{"compound": "otherwise H-passivated Si(001)-(2×1) surface", "system": "band of the rock of BH2 bonded to two Si (one mode per cell) at the reacting site after the step BH3(g) → BH2* + H* (at neighbouring atoms of two dimers in one row (bare Si and bare Si)), cell area 2.4 nm²", "method": "rev-vdW-DF2", "remark": "the product may have lower forms", "vibrational frequency in the harmonic approximation [cm⁻¹]": 581}
{"compound": "hydroxylated α-Al2O3(0001) surface with 15.3 bridging OH groups per nm²", "system": "band of the symmetric C-H stretch of CH2 bonded to two C (one mode per cell) at the reacting site after the step Ru(chd)(CO)3 → Ru(chd)(CO)2* + CO (chd = 1,3-cyclohexadiene), cell area 1.4 nm²", "method": "rev-vdW-DF2", "remark": "such values missed their lab check in r2SCAN+rVV10; the product may have lower forms", "vibrational frequency in the harmonic approximation [cm⁻¹]": 2918}
{"compound": "amorphous SiO2 with 4.1 OH/nm²", "system": "band of the scissor of CH2 bonded to C and N (2 modes per cell) at the reacting site after the step O-H* + SiMe3(NC4H8) → O-SiMe2(NC4H8)* + CH4, cell area 1.5 nm²", "method": "rev-vdW-DF2", "remark": "such values missed their lab check in r2SCAN+rVV10; one small patch, and a learned potential made the glass; the product may have lower forms", "harmonic vibrational frequency (intensity-weighted average) [cm⁻¹]": 1458}
{"compound": "β-Si3N4(0001) with 6.0 NH2 and 6.0 NH per nm²", "system": "gain peak (mostly the bend of NH bonded to two Si; the lower in wavenumber of 2 such) in the infrared difference spectrum (after less before, reacting groups only, field normal to the surface, 20 cm-1 line width) of the step N-H* + B2H6 → N-B2H5* + H2, 1.5 nm² cell", "method": "r2SCAN+rVV10", "remark": "such values missed their lab check in r2SCAN+rVV10; the product may have lower forms", "vibrational frequency in the harmonic approximation [cm⁻¹]": 1149}